With HSE06 on r²SCAN+rVV10 geometries, we obtain for rock salt-type GaN:Zn,Nb (8.33% Zn, 4.17% Nb, relative to all cations) (cell and ions relaxed to zero stress, single Ga42Zn4Nb2N48 SQS cell) (remark: not checked against measurements) a highest filled level relative to the wurtzite phase's (aligned at the anions) of 0.15 eV and a lowest empty level relative to the wurtzite phase's (aligned at the anions) of -0.84 eV. With r²SCAN+rVV10, we obtain for a 4-layer WSe2 nanosheet with AbA–BcB–AbA–BcB interlayer registry (stacking order: bottom → top, anions: uppercase, doping: symmetric dual gate, carrier temperature: 300 K, geometry: fixed, step: top vacuum − bottom vacuum, each extrapolated to midway between the outermost atoms) (remark: this method missed its lab check) an electrostatic potential step with 3×10¹³ electrons per cm² of -21.0 mV. With RPBE//rev-vdW-DF2, we obtain for the surface reaction SiIOC(CH3)(CHC(CH3)(O))(ads) → acac(ads) + SiI(ads) on IrSi(011) with Si termination (lattice parameters b < a < c) (acac: acetylacetonate) (remark: not checked against measurements; an adsorbate has partly split) a reaction energy (each species adsorbed separately) of 0.96 eV. Calculations on the gas-phase dissociative ionization e⁻ + SnH3(NiPr2) → SnH2(NiPr2) + H⁺ + 2 e⁻ with r²SCAN-D4//ωB97X-D3(BJ) (remark: not checked against measurements) yield a thermochemical threshold energy at 0 K of 16.39 eV. With transition-state theory on HSE06-D3(BJ)//r²SCAN+rVV10, we obtain for methoxytrimethylsilane adsorbed on amorphous Al2O3 with 7.2×10¹⁴ OH/cm² (1.11 nm² slab cell, gas phase at 10 Pa) (remark: not checked against measurements; one patch of a glass that a learned potential made; the slab has a lower form) a log10 of the equilibrium fractional coverage by the intact molecule, ignoring reactions (250 °C) of -4.6. Calculations on a neutral Li atom interacting with a neutral Mo atom in vacuum (lowest-energy state found, with respect to the isolated atoms) with scalar-relativistic ωB97M-V (remark: not checked against measurements) yield an interaction energy (0.8 Å apart) of 66.25 eV, an interaction energy (0.9 Å apart) of 42.09 eV, an interaction energy (1 Å apart) of 26.81 eV, an interaction energy (1.1 Å apart) of 17.25 eV, an interaction energy (1.2 Å apart) of 11.37 eV and an interaction energy (1.3 Å apart) of 7.822 eV. With optB86b-vdW on r²SCAN geometries, we obtain for Sn_Si in NiSi (space group Pnma, #62) (remark: not checked against measurements) a solution energy (against bulk Sn and bulk Si) of 1.24 eV. Calculations on Os vacancy in OsAl (space group Pm-3m) with RPBE + dilute-defect thermodynamics with r²SCAN vibrations (remark: the same calculation in r2SCAN missed its lab check on diffusion in compounds; uses lower magnetic states in which it wasn't relaxed) yield a log10 of the equilibrium concentration per lattice site at 400 °C (stoichiometric crystal) of -9.3, a log10 of the equilibrium concentration per lattice site at 400 °C (0.2 at.% excess Al) of -7.3 and a log10 of the equilibrium concentration per lattice site at 400 °C (0.2 at.% excess Os) of -11.3. Calculations on the gas-phase protolysis WOF4 + HI → WOF3I + HF with ωB97M-V//ωB97X-D3(BJ) (remark: this method missed its lab check on transition metals' reaction enthalpies) yield a reaction enthalpy at 298 K of 44.6 kJ/mol, a Gibbs energy of reaction at 100 °C and 1 bar of 41.4 kJ/mol, a Gibbs energy of reaction at 200 °C and 1 bar of 40.6 kJ/mol, a Gibbs energy of reaction at 300 °C and 1 bar of 39.8 kJ/mol and a Gibbs energy of reaction at 400 °C and 1 bar of 39.0 kJ/mol. With r²SCAN, we obtain for the nearest metal to an H on metal at interstitial H (charge -1) in a-In–Ga–Zn–O with cation ratio In:Ga:Zn = 3:1:2 (remark: such values missed their lab check; a learned potential made the glass; some sites aren't minima in HSE06; some sites include a lasting rearrangement of the glass; most sites probably have a lower form) a size of the quadrupole coupling C_Q of ⁶⁷Zn (mean over 10 sites where that is Zn) of 13.8 MHz, a size of the quadrupole coupling C_Q of ⁶⁷Zn (lowest of 10 sites where that is Zn) of 9.7 MHz, a size of the quadrupole coupling C_Q of ⁶⁷Zn (highest of 10 sites where that is Zn) of 24.0 MHz, a scatter (1σ) of the size of the quadrupole coupling C_Q of ⁶⁷Zn (over 10 sites where that is Zn) of 4.2 MHz, a size of the quadrupole coupling C_Q of ⁶⁷Zn (mean over the 4 sites where it's bonded to 3 O and 1 H) of 12.8 MHz and a size of the quadrupole coupling C_Q of ⁶⁷Zn (mean over the 6 sites where it's bonded to 4 O and 1 H) of 14.5 MHz. Calculations on a homonuclear pair of neutral strontium atoms in isolation (lowest-lying state found, unrestricted orbitals) with scalar-relativistic r²SCAN yield a net number of unpaired spins (1.8 Å apart) of 2, a net number of unpaired spins (2 Å apart) of 2, a net number of unpaired spins (2.2 Å apart) of 2, a net number of unpaired spins (2.4 Å apart) of 2, a net number of unpaired spins (2.6 Å apart) of 2 and a net number of unpaired spins (2.8 Å apart) of 2. With HSE06, we obtain for H interstitial in amorphous In-Ga-Zn-O (In:Ga:Zn = 5:1:6) (N = 162 atoms, sample 6, E_F − E_CBM = 0, with respect to ½H2) (remark: a learned potential made the glass; not checked against measurements; includes a lasting rearrangement of the glass) a formation energy at the most stable site (charge -1, as a hydroxyl beside two trapped electrons) of 0.45 eV. With DD-RSH-CAM, we obtain for Ge_Zn in ZnSe (remark: a charge may not be stable) a transition level above valence band (+2/+1) of 1.51 eV, a transition level below conduction band (+2/+1) of 1.57 eV, a transition level above valence band (+1/0) of 1.71 eV and a transition level below conduction band (+1/0) of 1.37 eV. Calculations on Ag_Ga in alpha-Ga2O3 with DD-RSH-CAM (remark: less sure for a partly filled d or f shell; the host's gap may be too wide) yield a transition level above valence band (-1/-2) of 3.84 eV and a transition level below conduction band (-1/-2) of 2.06 eV. Calculations on Ni_6 adsorbed on pristine β-Mo2N(001) (lowest-energy isomer identified, without surface reaction) with RPBE (remark: the same calculation in r2SCAN+rVV10 missed its lab check; rests on an intact structure that is metastable against reacting with the surface) yield an energy to split into adsorbed clusters of 3 and 3 atoms of 0.05 eV. With PBEsol ΔSCF on r²SCAN+rVV10 geometries, we obtain for a C atom (bonded to 2 H and 2 C) of intact adsorbed Si(nPr)Cl3 on Ru(0001) surface with a 1/4 ML p(2×2) oxygen adlayer in hcp hollow sites (surface concentration Γ = 0.99 nm⁻²) (remark: its lab check passed, but had no case like this; at best metastable, as a reacted form is lower) a core-level C 1s binding energy (from the Fermi level, calibrated to one measured line) of 284.86 eV. Calculations on the Mo(allyl)Cp(CO)2/O3/H2 thermal ALD process for Mo on Mo(110) (doses: 10 Pa for 2 s then 100 Pa for 10 s then 100 Pa for 10 s, with 5 s purges) with a mean-field microkinetic model on RPBE//rev-vdW-DF2 (worse than guessing on published processes) (remark: this model missed its lab check; the precursor already loosens a ligand as it lands; the model has no sink for the precursor's carbon, so any that stays limits growth; saturation is unsure, as dense layers rebuild the surface) yield a lowest temperature of the ALD window (scanned from 50 to 400 °C) of 275 °C. Calculations on polar orthorhombic (Pca21) ZrO2 with La on 3.12% of the cation sites, Al on 3.12% of the cation sites and compensating vacancies on 1.56% of the O sites (stress-free, one quasi-random Zr30LaAlO63 cell) with r²SCAN+rVV10 yield a mean Bader charge of La of 2.12 e, a mean Bader charge of Zr of 2.69 e, a mean Bader charge of Al of 2.58 e and a mean Bader charge of O of -1.35 e. With r²SCAN, we obtain for N_Si in β-Si3N4 (total magnetic moment 1 μB for q = -2 and 0 μB for q = -3) (remark: this method missed its lab check) a transition level above valence band (-2/-3) of 3.23 eV and a transition level below conduction band (-2/-3) of 1.76 eV. With RPBE, we obtain for the asymmetric 88° grain boundary (0 -1 1)/(2 3 -1) in δ-Ni2Si (remark: not checked against measurements) a grain boundary energy of 0.54 J/m². Calculations on the gas-phase dissociative electron attachment e⁻ + Mo(NH2)4 → Mo(NH2)3⁻ + NH2 with ωB97M-V//ωB97X-D3(BJ) (remark: not checked against measurements) yield a thermochemical threshold energy at 0 K of 2.73 eV. With DD-PBE0 on HSE06 geometries, we obtain for H_i–O_i in c-In2O3 (charge 0, spin 1/2, about C1 symmetry, nucleus: In with 6 O at 2.17 to 2.24 Å, 2.64 Å from the atom with the most spin) (remark: this charge is never the stable one; the isotropic part lacks core polarization) an isotropic ¹¹⁵In hyperfine coupling a of -48.6 MHz and an axial ¹¹⁵In hyperfine coupling b (A∥ = a + 2b) of -1.87 MHz. Calculations on an O atom (bonded to H and O, and to Rh of the surface) of intact adsorbed H2O2 on bare Rh(111) (coverage 1.01 per nm²) with PBEsol ΔSCF on r²SCAN+rVV10 geometries (remark: at best metastable, as a reacted form is lower) yield a core-level O 1s binding energy (from the Fermi level, calibrated to one measured line) of 533.04 eV. With ωB97M-V/SMD//B3LYP-D4, we obtain for Si-H scission by H2O (aq., Si(GeH3)(OH)2-H cluster for SiGe) (in neat water with 3 additional explicit waters, associative route) (remark: this method missed its lab check) an electronic energy of the reactant complex relative to the separated reactants of -41.4 kJ/mol, an electronic energy of the first transition state relative to the separated reactants (Si-O forms and 2 H transfers) of 32.8 kJ/mol, an electronic energy of the intermediate relative to the separated reactants (adduct) of 28.3 kJ/mol, an electronic energy of the second transition state relative to the separated reactants (Si-H breaks and H transfer) of 55.7 kJ/mol and an electronic energy of the product complex relative to the separated reactants of -98.5 kJ/mol. Calculations on a Si vacancy with added 4 H near the interface of SiO2 on the polar faces of 4H-SiC (distance from interface 1 3.2 Å, within 4H-SiC, (0001) Si-face in contact with SiO2) with HSE06 (remark: one site in one model; not checked against measurements) yield a binding energy (positive if bound) relative to 4 separate atoms of interstitial H 7.0 Å into the 4H-SiC (Fermi level at the CBM of 4H-SiC) of 8.26 eV. Calculations on HF-mediated Si–N bond breaking with H3O⁺ participation in the SiF3-NH2 cluster model of SiN_x in aqueous media (3 additional explicit water molecules, 1 M preassociated etchant, associative pathway) with LC-ωPBE-D3(BJ)/SMD//B3LYP-D4 (remark: this method missed its lab check) yield a Gibbs energy of the reactant complex relative to the separated reactants (25 °C) of 40.2 kJ/mol, a Gibbs energy of the first transition state relative to the separated reactants (Si-F forms and 2 H transfers, 25 °C) of 43.7 kJ/mol, a Gibbs energy of the first intermediate relative to the separated reactants (adduct, 25 °C) of -51.6 kJ/mol, a Gibbs energy of the second transition state relative to the separated reactants (Si-O forms, 25 °C) of -47.5 kJ/mol, a Gibbs energy of the second intermediate relative to the separated reactants (adduct, 25 °C) of -69.3 kJ/mol and a Gibbs energy of the third transition state relative to the separated reactants (Si-N breaks and 2 H transfers, 25 °C) of 11.6 kJ/mol. Calculations on Mo35Al65 with an amorphous structure (melt-quenched, static structure) with LDA + Kubo-Greenwood on PBEsol geometries (remark: the same calculation in r2SCAN missed its lab check on glasses; a learned potential made the glass) yield a residual resistivity of 240 μΩ cm. With r²SCAN with HSE06 band edges, we obtain for Ag_Y in bixbyite Y2O3 (8a site, 6-fold coordinated by O, average neighbour distance 2.28 Å, at the chemical potentials giving the lowest formation energy, μ_Ag = 0 eV and μ_Y = -8.04 eV referenced to the elements) (remark: not checked against measurements) a formation energy with Fermi level at valence band top (charge +2) of 0.35 eV, a formation energy with Fermi level at valence band top (charge +1) of 1.20 eV, a formation energy with Fermi level at valence band top (charge 0) of 2.46 eV, a formation energy with Fermi level at valence band top (charge -1) of 4.50 eV, a formation energy with Fermi level at valence band top (charge -2) of 7.15 eV and a formation energy with Fermi level at valence band top (charge -3) of 12.96 eV. With PBEsol (partly with r²SCAN force constants) + T-matrix, we obtain for P_N in GaN (uncharged) (remark: not checked against measurements) a resonant phonon-scattering frequency of 3.7 THz. Calculations on an extra Ga atom in hydrogenated amorphous silicon carbonitride (SiCN:H) with 39% H (mean over cells' lowest sites) with r²SCAN+rVV10 on r²SCAN geometries (remark: not checked against measurements; the glass is a bond-switching model; charge or spin leaves the guest in some cells; inside a band) yield a transition level above valence band (+3/+2) of -0.40 eV and a transition level above valence band (+2/+1) of -0.40 eV. With transition-state theory on ωB97M-V//r²SCAN+rVV10, we obtain for dichlorobis(cyclopentadienyl)hafnium adsorbed on a full inhibitor layer of bis(dimethylamino)dimethylsilane (bound by SiMe2(NMe2)2 + H* → SiC4H12N* + C2H7N; 2.1 per nm²), less one molecule per cell, on amorphous SiO2 with 4.1×10¹⁴ OH/cm² (1.45 nm² slab cell, gas phase at 10 Pa) (remark: not checked against measurements; one patch of a glass that a learned potential made; the reference layer relaxed to a lower form; the slab has a lower form; with estimated vibrations) a log10 of the equilibrium fractional coverage by the intact molecule, ignoring reactions (250 °C) of -5.2. With RPBE, we obtain for W self-diffusion along the Σ3 (111)[1-10] symmetric tilt grain boundary in bcc W (remark: the same calculation in r2SCAN missed its lab check) a migration barrier of the W vacancy (along [1-10]) of 0.44 eV, a migration barrier of the W vacancy (along [11-2]) of 0.44 eV, a migration barrier of the W self-interstitial (along [1-10]) of 1.49 eV and a migration barrier of the W self-interstitial (along [11-2]) of 1.49 eV.